{"formula": "PtNiSi2", "sg": "#31", "case": "+1% uniaxial strain along [010], other dimensions held", "xc": "LAK", "near-Fermi-level density of states (DOS, window half-width ≈ 0.2 eV) [states/eV per atom]": 0.247}
{"formula": "FeNiB", "sg": "Fmmm", "xc": "SCAN", "near-Fermi-level density of states (DOS, window half-width ≈ 0.2 eV) [states/eV per atom]": 0.553, "near-E_F spin polarization [%]": -41.31, "largest local magnetic moment (spin contribution) [μB]": 2.305}
{"formula": "Sr2ZrNbO6", "sg": "#25", "case": "on the lattice of Sr2ZrPbO6", "xc": "DFT (PBE)", "near-Fermi-level density of states (DOS, window half-width ≈ 0.2 eV) [states/eV per atom]": 0.248}
{"formula": "dinickel germanide", "sg": "#194", "case": "at 9 GPa", "xc": "DFT-LDA", "near-Fermi-level density of states (DOS, window half-width ≈ 0.2 eV) [states/eV per atom]": 0.564}
{"formula": "Si2GeSn", "sg": "P3m1", "case": "-2.25% uniaxial strain along [1-100], other dimensions held", "xc": "DFT (PBE)", "near-Fermi-level density of states (DOS, window half-width ≈ 0.2 eV) [states/eV per atom]": 0.128}
{"formula": "vanadium monocarbide", "sg": "#225", "case": "on the lattice of TaC", "xc": "PW91", "near-Fermi-level density of states (DOS, window half-width ≈ 0.2 eV) [states/eV per atom]": 0.782, "average Fermi velocity [10⁵ m/s]": 3.624, "largest local magnetic moment (spin contribution) [μB]": 0.000}
{"formula": "HfNbTi2Si4", "sg": "#47", "case": "+1.6% biaxial strain in the (100) plane", "xc": "SCAN", "near-Fermi-level density of states (DOS, window half-width ≈ 0.2 eV) [states/eV per atom]": 0.514}
{"formula": "Ag3Cu3Sn2", "sg": "Pm", "case": "+3% biaxial strain in the (001) plane", "xc": "DFT (PBEsol)", "near-Fermi-level density of states (DOS, window half-width ≈ 0.2 eV) [states/eV per atom]": 0.297, "⟨σ_∥⟩ (tension positive) [GPa]": 4.579}